Simulation summary

Q: What does r2SCAN with a full core hole give for an O atom (neighbours Ga at 1.93 Å (which has 4 O), Zn at 1.94 Å (3 O), Zn at 2.00 Å (4 O), Zn at 2.16 Å (4 O); 2.61 Å from the defect) at an O vacancy (charge +2; the missing O was bonded to 2 In and 2 Zn; nearest metals Zn at 2.3 Å, In at 2.5 Å, Zn at 2.6 Å, In at 3.1 Å and In at 3.3 Å) in amorphous In-Ga-Zn-O (In:Ga:Zn = 4:2:3) (1 eV broadening, energy scale calibrated to ZnO's measured peak) (remark: such values missed their lab check; a learned potential made the glass)?
A: The onset of the O K-edge absorption (where the cross-section reaches 0.25 Mb) is 532.26 eV, the centroid of the O K-edge absorption (over 528 to 548 eV) is 538.43 eV, the peak energy of the O K-edge absorption (1st of 3 peaks) is 534.4 eV, the peak energy of the O K-edge absorption (2nd of 3 peaks) is 538.2 eV and the peak energy of the O K-edge absorption (3rd of 3 peaks) is 542.0 eV.

Q: What does rev-vdW-DF2 give for a bilayer of WSSe (S-W-Se from the bottom) in AbA CbC stacking (sites lettered from the bottom, anions in capitals) (remark: not checked against measurements; sensitive to the choice of valence shells)?
A: The energy relative to AbA BaB stacking is 22.57 meV per unit cell and the interlayer spacing between the facing atomic planes is 3.208 Å.